Calculated properties

| Compound | Space group | System | Theory | Remark | Result |
|---|---|---|---|---|---|
| CSi | P6_3mc, no. 186 | W substituting for Si at the 30° Si-core basal Shockley partial, 4H polytype, Burgers vector 1/3⟨1-100⟩, line along ⟨11-20⟩, glide plane (0001), core structure: glide set, with its core atoms paired along the line, one defect per 12.3 Å of line | HSE06 on r²SCAN geometries | the same calculation in r2SCAN missed its lab check in Si | binding energy to the dislocation (positive if they attract, Fermi level 0.72 eV above the valence band) 0.60 eV; binding energy to the dislocation (positive if they attract, Fermi level 2.96 eV above the valence band) 0.81 eV |
| MgZnO2 (Pmc21) with Ce on 6.25% of the Zn sites (1.3×10²¹ cm⁻³) | - | ordered alloy, periodic array of neutral dopants, at the undoped r2SCAN lattice, no spin-orbit coupling | DFT-r2SCAN | not checked against measurements; dopant states pin the Fermi level, so the carrier count is an estimate | Fermi level above the conduction band edge (undoped host with as many electrons in rigid bands) 1.005 eV; density of states at the Fermi level (undoped host with as many electrons in rigid bands) 2.1e+21 per eV per cm³ |
| (111) face of bare nickel | - | ordered monolayer of the alcohol C10H5F17O (R-OH → RO* + ½ H2, R = 1H,1H,2H,2H-perfluorodecyl), coverage 2.4 molecules nm⁻², 1 per surface cell | optB88-vdW on rev-vdW-DF2 geometries | not checked against measurements; uncertain by about 0.2 μB | change in the ferromagnetic slab's spin moment on coating 0.0 μB per molecule |
| non-crystalline Ga-Zn oxide of metal composition Ga:Zn = 1:5 | - | O atom (bonded to 4 Zn; 3.71 Å from the defect) at an O vacancy holding two H (charge +2; as one H on metal and a hydroxyl; the missing O was bonded to 1 Ga and 3 Zn; nearest metals Ga at 1.7 Å, Zn at 2.1 Å, Zn at 2.1 Å, Zn at 2.3 Å and Zn at 3.4 Å) | LAK on r²SCAN geometries | such values missed their lab check; a learned potential made the glass; the sign means little, as η is near 1 | quadrupole coupling C_Q of ¹⁷O -1.96 MHz |
| non-crystalline In-Zn oxide of metal composition In:Zn = 2:1 | - | O atom (neighbours Zn at 2.04 Å (which has 4 O), In at 2.15 Å (6 O), In at 2.17 Å (5 O), In at 2.42 Å (6 O); 3.99 Å from the defect) at an O vacancy holding one H (charge +1; as H on metal; the missing O was bonded to 3 In; nearest metals In at 2.1 Å, In at 2.2 Å, In at 2.5 Å, Zn at 3.1 Å and Zn at 3.1 Å) | r²SCAN ΔSCF | not checked against measurements; a learned potential made the glass; without the cell's charged background, about 0.2 eV higher per unit of positive charge | core-level O 1s binding-energy shift (relative to its element's mean in the defect-free film) 0.60 eV |
| non-crystalline Ga-Zn oxide of metal composition Ga:Zn = 5:1 | - | 15 O atoms (those within 4 Å of the defect) at an O vacancy holding one H (charge -1; as H on metal; the missing O was bonded to 2 Ga and 1 Zn; nearest metals Ga at 1.6 Å, Ga at 1.6 Å, Zn at 2.3 Å, Ga at 2.9 Å and Ga at 3.1 Å) | DFT-r2SCAN | not checked against measurements; a learned potential made the glass; metals trap two of the electrons; without the cell's charged background, about 0.2 eV higher per unit of positive charge | mean initial-state O 1s binding-energy shift (relative to the same atoms without the defect) -0.19 eV |
| Ga_1 on Hf(0001) | - | - | RPBE | the same calculation in r2SCAN+rVV10 missed its lab check on metal adatoms; the slab's magnetism may be an artefact | adsorption energy from the free atom (negative if bound) -2.853 eV |
| the reactant complex of the gas-phase protolysis Ti(N(CH3)2)2Cl2 + CH3OH → Ti(N(CH3)2)2(CH3O)Cl + HCl | - | singlet | ωB97X-D3(BJ) | - | H-Cl distance (bond that the reaction forms) 2.57 Å; H-Cl Mayer bond order (bond that the reaction forms) 0.03 |
| MgO | Fm-3m | Cd on Mg's site next to a vacancy of Mg, in the lowest form on its migration path | DFT-r2SCAN | not checked against measurements | relaxation volume (charge -2, Fermi level at the valence band top) 12.9 Å³; relaxation volume (charge -2, Fermi level at the conduction band bottom) -6.7 Å³ |
| fluorinated wurtzite ZnO(10-10), with 11.9 F per nm² | - | ligand transfer F* + SiH2Cl2 → Cl* + SiH2FCl, which hands Cl to a top Zn atom (originally bonded to 4 F and 1 O), 1.34 nm² cell | transition-state theory on rev-vdW-DF2//r²SCAN+rVV10 | r2SCAN+rVV10 missed its lab check on barriers; the surface is metastable, as it has a lower form | log10 of the rate of crossing the barrier in s⁻¹ (from the gas at 1 Torr, per free site, 150 °C) -1.2; log10 of the rate of crossing the barrier in s⁻¹ (from the gas at 1 Torr, per free site, 250 °C) -0.8; log10 of the rate of crossing the barrier in s⁻¹ (from the gas at 1 Torr, per free site, 350 °C) -0.5; log10 of the rate constant of crossing the barrier in s⁻¹ (from the adsorbed state, 150 °C) 5.7; log10 of the rate constant of crossing the barrier in s⁻¹ (from the adsorbed state, 250 °C) 6.8; log10 of the rate constant of crossing the barrier in s⁻¹ (from the adsorbed state, 350 °C) 7.6 |
| α-cristobalite SiO2(101) surface with 4.9 single silanol groups/nm² | - | reaction O-Si(SiCl3)Cl2* + H2O + NH3 → O-Si(SiCl3)Cl(OH)* + NH3·HCl (co-reactant's ligand exchange; following O-H* + Si2Cl6 → O-Si(SiCl3)Cl2* + HCl; the grafted Si is bonded to one O of the surface; SiCl3 = trichlorosilyl), 1.63 nm² supercell | r²SCAN+rVV10 | not checked against measurements | co-adsorption energy of both molecules before reaction (negative if bound) -1.31 eV; reaction energy (from the separated reactants to the adsorbed products, before desorption) -2.31 eV |
| Si-rich hydrogenated amorphous silicon nitride (a-SiN:H, 13 at.% H, Si52N56H16 supercell) | - | one NH3 molecule, TS structure, migration bottleneck in one model cell, d(center–nearest atom) = 1.57 Å in the pristine glass, shortest contact r(H···H) = 1.31 Å | r²SCAN+rVV10 | the glass is a bond-switching model; bonds of the glass change; for the intact gas, which may also react with the glass; the gas only turns or shifts at the saddle; a lower path may be missing | harmonic wavenumber of the guest with the glass held still (7th highest mode) 910 cm-1; harmonic wavenumber of the guest with the glass held still (8th highest mode) 880 cm-1; harmonic wavenumber of the guest with the glass held still (9th highest mode) 710 cm-1; harmonic wavenumber of the guest with the glass held still (10th highest mode) 360 cm-1; harmonic wavenumber of the guest with the glass held still (11th highest mode) 270 cm-1 |
| monoclinic ZrO2(-111) hydroxylated to 4.5 bridged OH groups/nm² | - | surface O atom (bonded to 3 Zr, and to C of the adsorbate; 1.2 Å below the adsorbate-free surface's top heavy atom) beside intact adsorbed CO2, adsorption density 0.75 nm⁻² | r²SCAN+rVV10 | a bond of the surface opens | shortest bond length O-Zr 2.25 Å; longest bond length O-Zr 2.39 Å; bond length O-C (to the adsorbate) 1.36 Å |
| P-4m2 phase of Si3Ge with nitrogen substituted for 0.521% of its silicon atoms (1.9×10²⁰ dopants per cm³) | - | ordered alloy, supercell with periodic neutral dopants, site neighbouring 4 Si, lattice constants from r2SCAN for the undoped host, m site, no spin-orbit | DFT-r2SCAN | not checked against measurements; one dopant per cell can't show mixed charge states | number of free carriers per dopant in the host's bands 0.00 |
| HI adsorbed on Al/Cu-terminated η2-CuAl(001) (axes b < c < a) | - | - | rev-vdW-DF2 | some starts fell apart, so it may be short-lived | zero-point energy change on adsorption 0.02 eV; net Bader charge on the adsorbate -0.08 e; work function change on adsorption (one adsorbate per 1.23 nm²) -0.27 eV; highest harmonic wavenumber of the adsorbate 1953 cm-1 |
| Ti(0001) with its terrace covered by 3.4 Cl per nm² | - | etch step *TiCl2 + *Cl → TiCl3(g) (the Ti is an adatom, and takes Cl from the terrace), 1.19 nm² surface cell | RPBE//r²SCAN+rVV10 | not checked against measurements; its electronic state is in doubt; r2SCAN+rVV10's magnetism here may be an artefact; the open-shell product is less sure | reaction energy (to the separated products) 3.38 eV; desorption energy of the gaseous product 2.87 eV; desorption energy of the gaseous product (from its lowest adsorbed form found) 3.17 eV |